When an O atom (bonded to 1 Ga and 2 Zn; 2.79 Å from the defect) at interstitial H (charge -1; as H on metal; nearest metals Ga at 1.6 Å, Zn at 2.4 Å, Ga at 3.3 Å, Zn at 3.4 Å and Zn at 3.5 Å) in amorphous InGaZnO4 of low density (4.75 g/cm³) is calculated with r²SCAN (remark: such values missed their lab check; a learned potential made the glass; usually not the lowest form at this charge), the electric quadrupole coupling constant C_Q of the O-17 nucleus is 4.05 MHz and the EFG asymmetry parameter η is 0.62.